Computed values

## unsupported orthorhombic GeO2(001) film (α-PbO2 type, Pbcn, 3 cation layers), bare slab, Miller indices for a 4.3 × 5.3 × 4.8 Å cell
r2SCAN+rVV10 results
remark: not checked against measurements; it may have no barrier to the lower form; only metastable
surface stress along the 4.30 Å cell edge (tensile positive): -2.19 N/m
tension-positive surface stress at right angles to the cell's 4.30 Å side: -0.83 N/m
absolute in-plane shear surface stress parallel to the 4.30 Å cell edge: 0.00 N/m